DFT results

At the PBEsol level, HgPb₂STe₂ (P3̄m1) shows a ΔEf of -0.28 eV per atom. At the PBEsol level, D019 AlZr₃ shows a ΔEf of -0.30 eV per atom. At the PBEsol level, Ba2H2BrI (P4mm) shows a ΔEf of -1.46 eV per atom. At the MACE-MPA-0 (machine-learned potential) level, ClO₆Rb₂Sc (Fm3̄m) shows a ΔEf of -0.92 eV per atom. According to AM05, F₆InNb (Fm3̄m) has a ΔEf of -2.85 eV per atom. At the r2SCAN level, Cd₂HgSe₄Zn (P3m1) shows a ΔEf of -0.63 eV per atom. At the PBEsol level, HfMoN (P4/nmm) shows a ΔEf of -1.26 eV per atom. According to SevenNet-0 (machine-learned potential), Cl₄H₂NaRb (I422) has a ΔEf of -1.22 eV per atom. At the LDA level, dimanganese boride (I4/mcm) (remark: doubtful: it includes the strain energy of another functional's geometry) shows a ΔEf of -0.48 eV per atom. When it is measured, the formation enthalpy is -91.6 kJ/mol (tetragonal, 298 K). According to PBEsol, Br₃Fr₂I₂Li₃ (C2/m) has a ΔEf of -1.63 eV per atom. According to PET-OMat-S (machine-learned potential), CdCu₂GeS₃Te (Cm) has a ΔEf of -0.33 eV per atom. At the SevenNet-l3i5 (machine-learned potential) level, AlO₆PbSnTi (Pm) shows a ΔEf of -2.14 eV per atom. According to PBEsol, Cd₂STe₂Zn (C222) has a ΔEf of -0.36 eV per atom. At the r2SCAN level, Ca₄GaSn (P4/mmm) shows a ΔEf of -0.49 eV per atom. According to vdW-DF2, AuBaGa₂Zn (Imm2) has a ΔEf of -0.54 eV per atom. At the mBEEF level, O₈Pb₃Ta₂ (R3̄m) (remark: doubtful: it includes the strain energy of another functional's geometry) shows a ΔEf of -2.16 eV per atom. At the mBEEF level, BiCsF₆Rb₂ (R3) shows a ΔEf of -2.84 eV per atom. At the r2SCAN+SOC level, AuPbZr (P6̄m2) shows a ΔEf of -0.22 eV per atom. At the PET-OMat-S (machine-learned potential) level, Cu₄PdTa (F4̄3m) shows a ΔEf of -0.10 eV per atom. At the HSE06 level, ε-Fe2N-type divanadium carbide shows a ΔEf of -0.65 eV per atom. When V2C (phase not stated) is measured, the formation enthalpy is -147.28 kJ/mol, or -0.50881 eV/atom (298 K). At the LDA level, Al₆CuTi (P4/mmm) (remark: doubtful: it includes the strain energy of another functional's geometry) shows a ΔEf of -0.18 eV per atom. According to PET-MAD-S 1.6 (machine-learned potential), Li2SnF6 (P-31m) has a ΔEf of -3.01 eV per atom. According to LDA+SOC, Ag₂B₂SeTe₃ (C2) (remark: doubtful: it includes the strain energy of another functional's geometry) has a ΔEf of 0.18 eV per atom. According to vdW-DF-cx, N₂VW (P6̄2m) (remark: doubtful: it includes the strain energy of another functional's geometry) has a ΔEf of -1.15 eV per atom.